Calculated properties

Crystal & Space group & System & Method & Remark & Result \\
\hline
Ti3V3Pt2 & R32 & - & rev-vdW-DF2 & - & formation energy -0.57 eV/atom \\
HfTi2O & Cmmm & (100) surface, 4.6 Å film & SevenNet-l3i5 (machine-learned potential) & - & surface energy 0.94 J/m2 \\
FeRh$_{3}$Al$_{2}$ & #123 & Mn at the Fe position, 1 in 4 & PET-OMat-S (machine-learned potential) & - & substitution energy -0.36 eV \\
Ga5AlN6 & Pm & neutral N vacancy (site 6 of 6), 24-atom cell, from the pure elements & MACE-MPA-0 (machine-learned potential) & - & formation energy 3.34 eV \\
Cu$_{3}$AgZn$_{2}$Si$_{2}$Te$_{8}$ & #5 & - & DFT-PBEsol & - & density 5.839 g/cm³; mean distance to the nearest neighbour 2.558 Å; lattice constant a 8.468 Å; lattice constant b 11.93 Å; lattice constant c 8.483 Å; β of the conventional cell 90.00 ° \\
NaY$_{2}$AgSe$_{4}$ & #10 & Cd at the Ag position, 1 in 4 & DFT-HSE06 & doubtful: it includes the strain energy of another functional's geometry & substitution energy 0.61 eV \\
La$_{2}$PbGe$_{2}$ & #127 & - & DFT-r2SCAN & - & volume 27.3 Å³/atom \\
In$_{2}$BiSbTe$_{4}$ & #10 & - & DFT-PBEsol & - & calculated gap between filled and empty levels 0.000 eV \\